rhombohedral ZnInGaO4 (indium gallium zinc oxide) in #160, Ca_Ga, ordered model, charge -1, no free-carrier scattering, 1e20 defects/cm³, averaged over directions
functional: r²SCAN + T-matrix and Boltzmann transport
remark: this method missed its lab check on dopants that give free carriers; the defect's scattering is probably a little low; the real, disordered material conducts heat much less well; probably a little high, from the phonon mesh
lattice thermal conductivity reduction at 300 K: 11 %
additional thermal resistivity at 300 K: 4.9 m K/kW

rhombohedral Al2O3 (aluminum oxide) in #167, corundum-type structure, in shear on (0001) along [2-1-10], other stresses relaxed
functional: r2SCAN
strain perpendicular to the slip plane at a shear strain of 1.4%: 0.0 %
strain perpendicular to the slip plane at a shear strain of 3.5%: 0.1 %
strain perpendicular to the slip plane at a shear strain of 7%: 0.3 %
strain perpendicular to the slip plane at a shear strain of 10.5%: 0.7 %
strain perpendicular to the slip plane at a shear strain of 14%: 1.2 %
strain perpendicular to the slip plane at a shear strain of 17.5%: 2.0 %

alpha-quartz SiO2 in P3221, C on O's site next to interstitial Cu, charge +1, spin 1, about C1 symmetry, nucleus: O with 2 Si at 1.61 to 1.62 Å, 2.7 Å from the atom with the most spin
functional: r²SCAN on HSE06 geometries
remark: the ground state is unsure
nuclear quadrupole coupling constant of ¹⁷O: -4.83 MHz
net spin within the atom's Voronoi cell: 0.038 electrons

cubic NiSi2 (nickel disilicide) in #225, freestanding 1.86 nm (111) film, 18 atomic layers, both faces Si-terminated and cut 0.78 Å above the next Ni layer
functional: RPBE on rescaled r²SCAN geometries
remark: this method missed its lab check on elements' work functions
work function: 4.50 eV

Ru(0001), with a quarter layer of O in hcp hollows (2×2), C atom (bonded to H, 2 C and Ru; one of 7 alike) of intact adsorbed Ru(EtCp)2, coverage 0.99 per nm²
functional: r²SCAN ΔSCF on r²SCAN+rVV10 geometries
remark: not checked against measurements
initial-state part of the C 1s shift (relative to C bonded to H, 2 C and Ru in gaseous Ru(EtCp)2, 1.43, 1.43 and 2.18 Å from its heavy neighbours, after adding the adsorbate-free surface's work function): 1.36 eV

Si2H6 adsorbed on Si-terminated tetragonal MoSi2(112)
functional: rev-vdW-DF2
remark: this method missed its lab check on binding energies
harmonic-oscillator adsorption free energy at 10 Pa, 200 °C: 0.70 eV
harmonic-oscillator adsorption free energy at 10 Pa, 300 °C: 0.91 eV
harmonic-oscillator adsorption free energy at 10 Pa, 400 °C: 1.12 eV

a-In-Ga-O (cation ratio In:Ga = 1:1), O atom (bonded to 4 In; 3.04 Å from the defect) at an O vacancy (charge +2; the missing O was bonded to 3 In; nearest metals In at 1.9 Å, In at 2.3 Å, In at 2.4 Å, In at 3.1 Å and Ga at 3.2 Å)
functional: r2SCAN
remark: not checked against measurements; a learned potential made the glass; without the cell's charged background, about 0.2 eV higher per unit of positive charge; with the core hole its sign may differ
initial-state O 1s binding energy relative to the average for oxygen in the defect-free film: 0.22 eV
initial-state O 1s core-level binding energy shift relative to the same atom in the defect-free structure: 0.29 eV

bare Mo(110) surface, reaction Ta(NMe2)5 → Ta(NMe2)4* + NMe2* (Ta(NMe2)5 = pentakis(dimethylamido)tantalum), 1.12 nm² cell
functional: RPBE//r²SCAN+rVV10
remark: r2SCAN+rVV10 missed its lab check on barriers; the adsorbed molecule has a nearly broken bond; the saddle covers only part of the step
Ea from the adsorbed state: -0.12 eV

gas-phase dissociative ionization e⁻ + InMe2(NMe2) → InMe(NMe2)⁺ + CH3 + 2 e⁻
functional: ωB97M-V//ωB97X-D3(BJ)
remark: not checked against measurements
Eth (thermochemical, 0 K): 8.88 eV

orthorhombic RuYSi in #62, r2SCAN structure, axes b < a < c
functional: PBEsol
ballistic-limit conductance per cross-sectional area, current crossing the (111) plane: 0.490 ×10¹⁵ S/m²

elementary step CHCHCHCHC* + * → CCHCHCHC* + H* on Co(0001)
functional: rev-vdW-DF2
C–H distance in the transition state, breaking bond: 1.60 angstrom
modulus of the imaginary harmonic frequency of the transition structure on a rigid slab: 736 cm⁻¹
net Bader charge of the adsorbate at the transition state: -1.01 e
zero-point vibrational energy correction to the forward reaction barrier: -0.11 eV

amorphous 5:1:6 indium-gallium-zinc oxide, In atom (bonded to 6 O at 2.04 to 2.57 Å), defect-free, quenched sample 4
functional: LAK on r²SCAN geometries
remark: such values missed their lab check, which had only other elements; a learned potential made the glass
¹¹⁵In quadrupolar coupling constant C_Q: -365 MHz